Computed values

According to rev-vdW-DF2, scission of surface-bound COH into surface-bound OH and a carbon adatom on Rh(100) has a transition-state C–O bond length for the bond being broken of 1.97 Å, a ν_imag of the transition state (magnitude, slab frozen) of 328 cm⁻¹, a net Bader charge on the adsorbate in the activated complex of -0.69 e and a ZPE correction to the forward barrier of -0.04 eV. At the DD-r2SCAN level, an indium antisite on the arsenic site in CuAu-I ordered InGaAs2 (ordered phase of the alloy, minimum-energy defect configuration at each q) (remark: the spin is unsure; not checked against measurements) shows a ΔV_rel (q = +1, EF = EV) of 15.1 Å3, a relaxation volume ΔV_rel of the +1 charge state, Fermi energy at the conduction band edge of 31.1 Å3, a dΔE_f/dε for (001) in-plane biaxial strain (positive in tension), q = +1, εF = 0 at the VBM of -70 meV/%, a formation energy change per unit tensile strain under uniaxial stress along [100] (tetragonal axes), lowest value over orientations, q = +1, EF at the valence band maximum of -115 meV/% and a strain coefficient of the formation energy (tension positive) for uniaxial loading along [100] of the tetragonal cell with free lateral relaxation, most positive over orientations, charge +1, Fermi level at EV of 46 meV/%. At the transition-state theory on r2SCAN+rVV10 level, the ligand transfer O* + Hacac → O-H* + acac*, which hands acac to a top Sc atom (originally bonded to 5 O) on bare (111) facet of bixbyite-structured Sc2O3 (cell area 1.67 nm²) (remark: not checked against measurements; a lower path may exist) shows a log10 k (k in s⁻¹) at 150 °C, starting from the adsorbed state of 11.8, a log10 k (k in s⁻¹) at 250 °C, starting from the adsorbed state of 12.0 and a log10 k (k in s⁻¹) at 350 °C, starting from the adsorbed state of 12.2. According to HSE06, a complex of substitutional nitrogen on the oxygen site and substitutional yttrium on the zirconium site in HfZrO4 (HZO) [Pc] (polar orthorhombic phase, Hf and Zr in alternate (001) planes, charge +1, spin 1/2, on the O site with 2 Hf and 1 Zr at a mean 2.11 Å, about C1 symmetry, nucleus: O with 2 Zr at 2.04 to 2.12 Å and 1 Hf at 2.20 Å, 2.61 Å from the atom with the most spin) has a Fermi contact hyperfine coupling a_iso of ¹⁷O of -6.35 MHz, a uniaxial hyperfine constant b of the oxygen-17 nucleus (A∥ = a + 2b) of -4.75 MHz, an oxygen-17 quadrupole coupling constant (QCC) of 1.46 MHz, an electric field gradient asymmetry parameter of 0.66, a net spin within the atom's Voronoi cell of 0.027 electrons and a local s-channel spin population (PAW-sphere projection) of 0.001 electrons. At the HSE06 on r2SCAN geometries level, an H atom (of a hydroxyl; nearest O at 0.977 and 2.20 Å; its O has Ga at 1.90 Å (which has 5 O), In at 2.22 Å (6 O), In at 2.54 Å (4 O)) at interstitial H (charge -1; as a hydroxyl; nearest metals Ga at 2.3 Å, In at 2.7 Å, In at 2.8 Å, In at 3.1 Å and Ga at 3.2 Å) in amorphous 2:3:1 indium-gallium-zinc oxide (remark: such values missed their lab check, which had only other elements; a learned potential made the glass; it may ionize in a larger cell; metals trap two of the electrons, and in HSE06 such forms are almost never as stable as charge +1) shows a ²H quadrupole coupling constant C_Q of 0.266 MHz and a quadrupolar asymmetry parameter ηQ of 0.07. According to DD-RSH-CAM, interstitial sodium in bixbyite lanthana has a r_min(Na–O), charge state q = +1 of 2.42 Å and a r_min(Na–O), charge state q = 0 of 2.36 Å. According to rev-vdW-DF2, H2O* dissociation to OH* + H* on CO/Ir(111) with 7.8 CO species/nm² (A = 1.03 nm²) (remark: the layer rearranges into a higher form than its reference, and a lower one may exist) has a transition-state O–H bond length for the bond being broken of 1.48 Å, a ν_imag of the transition state (magnitude, slab frozen) of 911 cm⁻¹, a net Bader charge on the adsorbate in the activated complex of -0.21 e and a ZPE correction to the forward barrier of -0.17 eV. According to r²SCAN, an O atom (neighbours Ga at 1.89 Å (which has 4 O), Ga at 1.91 Å (4 O), Ga at 2.01 Å (5 O); 1.68 Å from the defect) at an O vacancy (charge +2; the missing O was bonded to 3 Ga; nearest metals Ga at 1.6 Å, Ga at 2.0 Å, Ga at 2.1 Å, Ga at 3.6 Å and Ga at 3.6 Å) in a-Ga2O3 (remark: such values missed their lab check; a learned potential made the glass; includes a lasting rearrangement of the glass) has a C_Q (e²qQ/h) of ¹⁷O of 6.46 MHz and a quadrupolar asymmetry parameter ηQ of 0.35. At the LAK on r2SCAN geometries level, Zn2SnO4 (P4122) with In at 3.1×10²¹ cm⁻³ on 12.5% of Zn sites (uncharged dopants in a regular array, each next to 4 oxygen atoms, r2SCAN lattice as before doping, point symmetry 2 at the dopant, SOC ignored) (remark: the same calculation in HSE06 missed its lab check; another form is close in energy, and other methods may prefer it) shows a calculated energy gap change of the dopant-free host with an equal number of excess electrons in a homogeneous neutralizing background of -0.020 eV, an optical band gap widening (undoped host, same electron concentration, jellium background) of 1.897 eV, an electron optical mass in the jellium-doped pure host at equal carrier density of 0.571 m0 and a Drude plasma frequency of the pristine host with the same electron concentration and a uniform compensating background of 2.73 eV. According to r2SCAN on HSE06 geometries, a complex of substitutional boron on the carbon site and substitutional boron on the silicon site in 3C-silicon carbide [F-43m] (3C polytype, charge -1, spin 1/2, about C3v symmetry, nucleus: C with 1 B at 1.70 Å and 3 Si at 1.89 to 1.90 Å, 2.93 Å from the atom with the most spin, mean of 3 alike) (remark: in a test radical the isotropic part was over 25% off the all-electron value) has an isotropic HFCC for ¹³C of 18.9 MHz and an anisotropic ¹³C HFC A_aniso (A∥ = A_iso + 2A_aniso) of 4.91 MHz. According to rev-vdW-DF2, the C2H6 + bare TiN(111) (Ti-terminated) system (molecular adsorption, coverage 1.08 nm⁻²) (remark: at best metastable, as a reacted form is lower in r2SCAN+rVV10) has a shortest interfacial C-Ti bond, adsorbate C to substrate Ti of 2.75 Å. According to DD-PBE0 on HSE06 geometries, Sn on Hf's site next to Sn on Hf's site in monoclinic HfO2 [P21/c] (charge -1, spin 1/2, about C1 symmetry, nucleus: Sn with 6 O at 2.06 to 2.43 Å, part of the defect and with the most spin) (remark: this charge is never the stable one) has a net spin within the atom's Voronoi cell of 0.400 electrons. According to DD-RSH-CAM, substitutional gallium on the lanthanum site in rhombohedral perovskite LAO (remark: r2SCAN misplaces the host's 4f levels; the host's gap may be too wide) has a (2−/0) transition level above the valence band of 4.15 eV and a (2−/0) transition level below the conduction band of 2.27 eV. At the PBEsol level, a cluster of 3 In atoms on the bare TiC(100) surface (best structure from the search, no reaction with the substrate) (remark: the same calculation in r2SCAN+rVV10 missed its lab check) shows a cluster binding energy per atom vs. separated adatoms on the surface (positive = bound) of 0.26 eV, an energy to remove one atom from the cluster as an isolated adatom of 0.60 eV and a binding energy per atom relative to free atoms (positive = bound) of 2.53 eV. According to ωB97M-V//ωB97X-D3(BJ), the gas-phase reaction Ru(C2H5)Cp(CO)2 + SiF(OH)(OSiH3)2 → Ru(OSiF(OSiH3)2)Cp(CO)2 + C2H6 (second reactant: a molecular model of a silanol beside a fluoride; surface modeled: silica) has an Eckart transmission coefficient for the highest-energy transition state at 100 °C of 1.8, an Eckart transmission coefficient for the highest-energy transition state at 200 °C of 1.4, an Eckart transmission coefficient for the highest-energy transition state at 300 °C of 1.3 and an Eckart transmission coefficient for the highest-energy transition state at 400 °C of 1.2. According to rev-vdW-DF2, the band of the symmetric Ru-O stretch of O bonded to In and three Ru (mixed with the O-In stretch of In bonded to two C and O; one mode per cell) at the reacting site after the step InMe3 → InMe2* + Me* on Ru(0001), with a quarter layer of O in hcp hollows (2×2) (1.0 nm² cell) (remark: not checked against measurements; the product may have lower forms) has an infrared intensity per cell for polarization perpendicular to the surface of 46 km/mol. According to r2SCAN+rVV10, BN (boron nitride) [P6_3/mmc] (layered hexagonal form, [2-1-10] tension, lateral stresses zero) (remark: past the first instability in r2SCAN+rVV10) has a lateral strain normal to both the tensile axis and [0001] at 25% elongation of -3.7 %, a lateral strain normal to both the tensile axis and [0001] at 27.5% elongation of -3.9 %, a lateral strain normal to both the tensile axis and [0001] at 30% elongation of -4.1 %, a lateral strain normal to both the tensile axis and [0001] at 32.5% elongation of -4.2 %, a lateral strain normal to both the tensile axis and [0001] at 35% elongation of -4.4 % and a lateral strain normal to both the tensile axis and [0001] at 37.5% elongation of -4.5 %. According to r2SCAN+rVV10, the etch step (*Ge)2(*GeBr)GeBr + HCl(g) → (*Ge)2GeBrCl + *GeHBr (HCl breaking the Ge-Ge dimer bond) on (2×1)-reconstructed Ge(100) surface with each dimer atom capped by a single Br (in-plane cell area of 1.28 nm²) (remark: this method missed its lab check on barriers) has a reaction barrier measured from the adsorbed initial state of 1.90 eV, a saddle-point energy relative to the separated-reactant asymptote of 1.71 eV and a backward activation energy Ea,b of 1.19 eV. According to LC-ωPBE-D3(BJ)/SMD//B3LYP-D4, the aqueous cleavage of the Si-Si bond of SiH-Si at a corner of a ten-atom cage cut from silicon and capped with H, as on a (111) face (a cluster model of silicon) by F⁻ with NH4⁺ (3 more waters included explicitly, 1 mol dm⁻³ etchant with its components already associated, proceeds directly with no adduct) (remark: this method missed its lab check; no saddle was found, so a constrained structure stands in for it) has a Gibbs energy at 25 °C of transition state 1 (Si–F formation with Si–Si scission) with respect to the infinitely separated reactants of 138.1 kJ/mol. At the r²SCAN level, an In atom (bonded to 5 O; 3.15 Å from the defect) at an O vacancy (charge +2; the missing O was bonded to 2 In and 1 Ga; nearest metals In at 2.2 Å, In at 2.2 Å, Ga at 2.9 Å, In at 3.1 Å and Ga at 3.2 Å) in a-InGaO (In:Ga = 2:1) (remark: not checked against measurements; a learned potential made the glass; without the cell's charged background, about 0.2 eV higher per unit of positive charge; with the core hole its sign may differ) shows an initial-state In 1s core-level binding energy shift relative to the In average in the defect-free film of 0.11 eV and an In 1s binding energy shift without final-state effects, relative to the same atom in the absence of the defect of -0.15 eV. At the rev-vdW-DF2 level, the reaction Nb(CH3)3Cl2* → Nb(CH3)3Cl* + Cl* on Si-terminated NbSi2(10-12) precovered with 7.8 Cl per nm² (1.53 nm² cell) (remark: the layer has a lower arrangement that the search missed; the surface itself rearranges; the layer rearranges into a higher form than its reference, and a lower one may exist) shows a transition-state Nb–Cl bond length for the bond being broken of 3.23 Å, a ν_imag of the transition state (magnitude, slab frozen) of 110 cm⁻¹, a net Bader charge on the adsorbate in the activated complex of -0.56 e and a ZPE correction to the forward barrier of 0.03 eV. At the DLPNO-CCSD(T)/CBS//B3LYP-D4 plus ωB97M-V/SMD solvation with no outer waters level, complex formation in water ([SnCl(H2O)3]⁺ + Cl⁻ ⇄ [SnCl2(H2O)] + 2 H2O) (remark: the same calculation in ωB97M-V/SMD missed its lab check; the method's mean absolute error on like measurements is 9.5 log units) shows a binding constant expressed as log10 K at 25 °C of 12.3. According to r2SCAN+rVV10, a Cl atom (in Cl3Si; bonded to Si; Cl-Si 2.02 Å; one of 2 alike) of the adsorbed product of the step Si2Cl6 → SiCl3* + SiCl3* (SiCl3 = trichlorosilyl) on bare wurtzite ZnO(10-10) (coverage 0.75 per nm²) (remark: the product may have lower forms) has a vertical offset Δz from the highest non-H atom of the pre-adsorption surface of 2.7 Å. At the HSE06 level, Hf on Si's site near the interface of HfO2 on Si(001) (0.4 Å into the amorphous HfO2 from interface 2, the lower (001) face of Si against HfO2, at a site bonded to 2 O + 2 Si) (remark: one site in one model) shows a M_tot (spin) for charge state +1 of 1 μB, a shortest bond length of the Hf atom, to O, charge state +1 of 1.836 Å, an intrinsic atomic orbital charge, Hf atom, q = +1 of 1.40 e and a max. Hirshfeld spin per atom (Si, q = +1) of 0.41 μB. According to r²SCAN, cleavage on the (110) plane of BP (boron phosphide) [F-43m] (separated between two adjacent mixed B–P layers, originally 1.60 Å apart) has an unrelaxed separation energy at an opening displacement of 1.4 Å of 4.851 J m-2, an unrelaxed separation energy at an opening displacement of 1.9 Å of 5.558 J m-2, an unrelaxed separation energy at an opening displacement of 2.6 Å of 5.884 J m-2, an unrelaxed separation energy at an opening displacement of 3.6 Å of 5.992 J m-2 and an unrelaxed W_sep at large separation of 6.021 J m-2. According to detailed balance with unit sticking on rev-vdW-DF2, Al(CH3CH(CH2)CH3)2F adsorbed on a (100)-oriented, aluminum-terminated NiAl substrate (remark: this method missed its lab check on binding energies; some starts fell apart, so it may be short-lived) has a base-10 logarithm of the desorption rate constant in s⁻¹ at 200 °C of -6.9, a base-10 logarithm of the desorption rate constant in s⁻¹ at 300 °C of -2.4 and a base-10 logarithm of the desorption rate constant in s⁻¹ at 400 °C of 0.7. According to r2SCAN on r2SCAN+rVV10 geometries, intact adsorbed ZrCp(NMe2)3 on hydroxylated α-Al2O3(0001) (15.3 bridging OH/nm²) (coverage 0.73 × 10¹⁴ cm⁻²) has an E_vac(with adsorbate) − E_vac(without adsorbate) of 0.25 eV. At the LAK on r2SCAN geometries level, an In atom (bonded to 5 O at 2.10 to 2.30 Å) in a-InZnO (In:Zn = 5:1) (undefected host, quenched structure no. 7) (remark: such values missed their lab check, which had only other elements; a learned potential made the glass) shows a ¹¹⁵In nuclear quadrupole coupling constant (C_Q) of 179 MHz. According to HSE06 on r2SCAN geometries, an O atom (bonded to 2 In and 2 Zn; 3.89 Å from the defect) at two interstitial H from a split H2 (charge 0; as one H on metal and a hydroxyl; the metals nearest to either H are Zn at 1.7 Å, In at 2.1 Å, Zn at 2.5 Å, Zn at 2.5 Å and In at 2.7 Å) in amorphous InGaZnO4 (cooled at 270 K/ps) (remark: such values missed their lab check; a learned potential made the glass) has a C_Q (e²qQ/h) of ¹⁷O of 4.19 MHz. At the HISS level, Sn on In's site next to a vacancy of O in bixbyite In2O3 [Ia-3] (on the In site with 6 O neighbours at a mean 2.19 Å, net spin 1 μB at charge +2 and 0 μB at charge +1) (remark: one charge is never the lowest (negative U); the pair isn't bound at some charges; the host also self-traps holes; from an extrapolated curve; such barriers missed their lab check, and real ones can be far lower) shows an Eb (Marcus), hole capture, q = +1 of 0.81 eV. According to r²SCAN, O diffusion along the coincident-site Rh(111)/Si3N4(0001) heterointerface (β-Si3N4) (lattices matched 25:3 by surface cells, in-plane rotation 30°, Si3N4 lattice strained to fit by 2% and 2%) (remark: this method missed its lab check; an idealized interface; metastable, as the host can rebuild around the defect) has an energy of the O interstitial relative to the lowest-energy O configuration there of 0.23 eV. At the PBEsol level, Hf0.5Zr0.5O2 (Pca2₁) doped with Ce at 12.5% of the cation sublattice (+2% biaxial strain relative to the polar phase's (111) plane, lowest-energy orientation for this phase, one Hf14Zr14Ce4O64 SQS cell) (remark: not checked against measurements) shows a smallest pseudocubic lattice constant of 5.132 Å, an intermediate-length cell edge in the pseudocubic setting of 5.150 Å and a longest cell edge in the pseudocubic setting of 5.319 Å.